Computed values

## alpha-WB in I41/amd
r2SCAN + Boltzmann transport results
remark: this method missed its lab check
phonon-limited electrical resistivity along a at 373 K: 17.6 μΩ·cm
phonon-limited electrical resistivity along c at 373 K: 24.4 μΩ·cm
phonon-limited electrical resistivity at 373 K, averaged over directions: 19.4 μΩ·cm